Crystal & Space group & Method & Phonon frequency ω of the mode with the highest Raman intensity [cm-1] & % of total integrated Raman intensity in the dominant peak & Raman scattering efficiency of the most intense mode [×10⁻⁹ per cm per sr] & Raman scattering efficiency dS/dΩ summed over all modes [×10⁻⁹ per cm per sr] & Average electronic contribution to the dielectric constant \\
\hline
Na3PS4 & I-43m & DFT (r2SCAN) & 406 & 55 & 530 & 960 & 3.91 \\